formula; space group; functional; result
KCuTe; P63/mmc; r²SCAN+rVV10; "5p orbital population per Te atom (occupied states) 5.0; Te 5p-band center vs. VBM (occupied states) -3.13 eV"
Ca5Pt2Au2; Cmce; r2SCAN; "5d orbital population per Pt atom (occupied states) 9.5; occupied Pt 5d band centre relative to EF -2.94 eV; 5d orbital population per Au atom (occupied states) 9.9; occupied Au 5d band centre relative to EF -4.79 eV"
MgNi5As3; Cmcm; r2SCAN; "3d orbital population per Ni atom (occupied states) 8.9; occupied Ni 3d band centre relative to EF -2.19 eV; 4s orbital population per As atom (occupied states) 1.7; occupied As 4s band centre relative to EF -12.33 eV; 4p orbital population per As atom (occupied states) 4.0; occupied As 4p band centre relative to EF -4.82 eV"
SrSmCuTe₃; Cmcm, No. 63; r²SCAN+rVV10; "5d orbital population per Sm atom (occupied states) 2.0; 3d orbital population per Cu atom (occupied states) 9.8; Cu 3d-band center vs. VBM (occupied states) -2.20 eV; 5s orbital population per Te atom (occupied states) 1.8; Te 5s-band center vs. VBM (occupied states) -11.01 eV; 5p orbital population per Te atom (occupied states) 4.9"
Mn₂PdS₄; Fd3̄m, No. 227; r2SCAN; "3d orbital population per Mn atom (occupied states) 5.3; occupied Mn 3d band centre relative to EF -3.79 eV; 4d orbital population per Pd atom (occupied states) 9.0; occupied Pd 4d band centre relative to EF -2.92 eV; 3p orbital population per S atom (occupied states) 4.6; occupied S 3p band centre relative to EF -4.16 eV"
Ti₂InN; R3̄m, No. 166; r2SCAN; "3d orbital population per Ti atom (occupied states) 2.7; occupied Ti 3d band centre relative to EF -2.52 eV; 5s orbital population per In atom (occupied states) 1.1; occupied In 5s band centre relative to EF -6.11 eV; 5p orbital population per In atom (occupied states) 2.3; occupied In 5p band centre relative to EF -3.40 eV"
K₃LuSb₂O₆; P3̄m1, No. 164; r2SCAN; "3p orbital population per K atom (occupied states) 6.0; K 3p-band center vs. VBM (occupied states) -12.47 eV; 5d orbital population per Lu atom (occupied states) 1.3; Lu 5d-band center vs. VBM (occupied states) -2.79 eV; 4f orbital population per Lu atom (occupied states) 14; Lu 4f-band center vs. VBM (occupied states) -2.07 eV"
C₁₃H₁₂ClNO; P1̄, No. 2; r²SCAN+rVV10; "2p orbital population per C atom (occupied states) 2.8; C 2p-band center vs. VBM (occupied states) -4.97 eV; 1s orbital population per H atom (occupied states) 0.6; H 1s-band center vs. VBM (occupied states) -6.02 eV; 2p orbital population per O atom (occupied states) 4.7; O 2p-band center vs. VBM (occupied states) -4.95 eV"
FeCoRhIr; Pmmm, No. 47; r2SCAN; "3d orbital population per Fe atom (occupied states) 6.4; occupied Fe 3d band centre relative to EF -3.63 eV; 3d orbital population per Co atom (occupied states) 7.5; occupied Co 3d band centre relative to EF -3.08 eV; 4d orbital population per Rh atom (occupied states) 8.4; occupied Rh 4d band centre relative to EF -2.91 eV"
trirutile NiTa₂O₆; -; r²SCAN+U; "3d orbital population per Ni atom (occupied states) 8.2; Ni 3d-band center vs. VBM (occupied states) -2.40 eV; 5d orbital population per Ta atom (occupied states) 2.3; Ta 5d-band center vs. VBM (occupied states) -4.10 eV; 2p orbital population per O atom (occupied states) 5.0; O 2p-band center vs. VBM (occupied states) -2.77 eV"
AgBiCuO₄; Imma, No. 74; r²SCAN+U; "3d orbital population per Cu atom (occupied states) 9.2; occupied Cu 3d band centre relative to EF -3.78 eV; 2p orbital population per O atom (occupied states) 5.0; occupied O 2p band centre relative to EF -3.39 eV"
La₂Rh₅GaB₂; P4/mbm, No. 127; r2SCAN; "4s orbital population per Ga atom (occupied states) 1.1; occupied Ga 4s band centre relative to EF -6.78 eV; 4p orbital population per Ga atom (occupied states) 2.2; occupied Ga 4p band centre relative to EF -2.80 eV; 2p orbital population per B atom (occupied states) 2.3; occupied B 2p band centre relative to EF -4.01 eV"
Hf₂AuAl₂; C2/m, No. 12; r2SCAN; "5d orbital population per Hf atom (occupied states) 3.1; occupied Hf 5d band centre relative to EF -1.91 eV; 5d orbital population per Au atom (occupied states) 9.5; occupied Au 5d band centre relative to EF -5.91 eV; 3p orbital population per Al atom (occupied states) 2.5; occupied Al 3p band centre relative to EF -3.01 eV"
CoTeI; Pmmn, No. 59; r²SCAN+rVV10; "5p orbital population per I atom (occupied states) 5.2; occupied I 5p band centre relative to EF -2.79 eV"
Ba₂ZnBiP; P2₁/m, No. 11; r²SCAN+rVV10; "5p orbital population per Ba atom (occupied states) 6.0; Ba 5p-band center vs. VBM (occupied states) -13.56 eV; 3d orbital population per Zn atom (occupied states) 10; Zn 3d-band center vs. VBM (occupied states) -7.32 eV; 6s orbital population per Bi atom (occupied states) 1.9; Bi 6s-band center vs. VBM (occupied states) -10.48 eV"
Ba₄Pd₄Ga; P4₂/n, No. 86; r2SCAN; "4p orbital population per Ga atom (occupied states) 2.5; occupied Ga 4p band centre relative to EF -2.36 eV"
TiGeAs; P4/nmm; r2SCAN; "3d orbital population per Ti atom (occupied states) 2.9; occupied Ti 3d band centre relative to EF -1.77 eV; 4s orbital population per Ge atom (occupied states) 1.3; occupied Ge 4s band centre relative to EF -8.88 eV; 4p orbital population per Ge atom (occupied states) 2.8; 4s orbital population per As atom (occupied states) 1.7"
Zr5VAu2; P-4m2; r2SCAN; "4d orbital population per Zr atom (occupied states) 3.2; occupied Zr 4d band centre relative to EF -1.54 eV; 3d orbital population per V atom (occupied states) 3.8; occupied V 3d band centre relative to EF -1.23 eV; 5d orbital population per Au atom (occupied states) 9.4; occupied Au 5d band centre relative to EF -5.20 eV"
LaScCu₃; Cmcm, No. 63; r2SCAN; "5d orbital population per La atom (occupied states) 2.5; occupied La 5d band centre relative to EF -2.34 eV; 4f orbital population per La atom (occupied states) 0.2; occupied La 4f band centre relative to EF -1.92 eV; 3d orbital population per Sc atom (occupied states) 1.8; occupied Sc 3d band centre relative to EF -1.64 eV"
Li₂PbSnBr₆; R3, No. 146; r²SCAN+rVV10; "6s orbital population per Pb atom (occupied states) 2.0; Pb 6s-band center vs. VBM (occupied states) -6.76 eV; 6p orbital population per Pb atom (occupied states) 1.4; 5s orbital population per Sn atom (occupied states) 1.9; Sn 5s-band center vs. VBM (occupied states) -4.68 eV; 5p orbital population per Sn atom (occupied states) 1.4"
BaLaFeO₄; Pnma, No. 62; r²SCAN+U; "5p orbital population per Ba atom (occupied states) 5.9; Ba 5p-band center vs. VBM (occupied states) -11.32 eV; 5d orbital population per La atom (occupied states) 1.2; La 5d-band center vs. VBM (occupied states) -2.76 eV; 4f orbital population per La atom (occupied states) 0.2; La 4f-band center vs. VBM (occupied states) -1.84 eV"
CsYbGaS₃; Cmcm, No. 63; r²SCAN+rVV10; "5p orbital population per Cs atom (occupied states) 6.0; occupied Cs 5p band centre relative to EF -10.07 eV; 5d orbital population per Yb atom (occupied states) 1.6; 4f orbital population per Yb atom (occupied states) 13.8; occupied Yb 4f band centre relative to EF -0.38 eV; 4s orbital population per Ga atom (occupied states) 0.9"
Ba₃In₂OsO₉; Immm, No. 71; r2SCAN; "5d orbital population per Os atom (occupied states) 5.1; occupied Os 5d band centre relative to EF -5.29 eV; 2p orbital population per O atom (occupied states) 5.1; occupied O 2p band centre relative to EF -3.04 eV"
Sr₂MnPd₄Ge₃; P4̄m2, No. 115; r2SCAN; "3d orbital population per Mn atom (occupied states) 5.5; occupied Mn 3d band centre relative to EF -3.50 eV; 4d orbital population per Pd atom (occupied states) 9.4; occupied Pd 4d band centre relative to EF -3.52 eV; 4s orbital population per Ge atom (occupied states) 1.6; occupied Ge 4s band centre relative to EF -8.77 eV"